DFT results

Compound & Space group & Case & lab value & Method & Remark & Result \\
\hline
tetragonal Tl$_{2}$CdTiS$_{4}$ & I$\bar{4}$2m & - & - & HSE06 & - & theoretical minimum direct band gap 2.347 eV; harmonic average of the effective mass of holes over crystal directions 0.692 m₀ \\
Bi$_{2}$O$_{2}$ClBr & - & sheet & - & GLLB-SC & - & theoretical minimum direct band gap 5.220 eV \\
tetragonal carbon dioxide & P4$_{2}$/mnm & at 3 gigapascals & - & LC-ωPBE & - & theoretical minimum direct band gap 15.06 eV \\
KH2PO4 & Fdd2 & - & KH2PO4 (I-42d): optical gap = 7.0 eV (approximate one-photon absorption edge) & mBEEF & - & theoretical minimum direct band gap 6.230 eV \\
monoclinic C$_{2}$H$_{12}$B$_{2}$N$_{2}$ & P2$_{1}$/c & - & - & r²SCAN+D3(BJ) & - & theoretical minimum direct band gap 6.804 eV \\
monoclinic In$_{4}$Al$_{2}$NP$_{5}$ & Pm & - & - & r²SCAN & doubtful: the gap is so narrow that the bands may be crossed or inverted & theoretical minimum direct band gap 0.091 eV \\
trigonal Zr$_{2}$TiS$_{2}$Se$_{4}$ & P3m1 & (0001)-plane biaxial strain: +2% & - & HSEsol & - & theoretical minimum direct band gap 0.910 eV \\
rhombohedral AlB$_{3}$As$_{4}$ & R3m & uniaxially strained by +3% along [1$\bar{1}$00] & - & HSE12 & - & theoretical minimum direct band gap 1.611 eV \\